Calculated properties

According to r²SCAN, a Zn atom (bonded to 4 O; 2.27 Å from the defect) at an O vacancy (charge +2; the missing O was bonded to 1 In and 2 Zn; nearest metals Zn at 1.9 Å, Zn at 2.3 Å, In at 2.4 Å, Zn at 3.3 Å and In at 3.3 Å) in amorphous InGaZnO₄ generated with a cooling rate of 270 K/ps (remark: not checked against measurements; a learned potential made the glass; without the cell's charged background, about 0.2 eV higher per unit of positive charge; with the core hole its sign may differ) has an initial-state Zn 1s binding-energy shift (relative to its element's mean in the defect-free film) of 0.77 eV and an initial-state Zn 1s binding-energy shift (relative to the same atom without the defect) of 0.81 eV.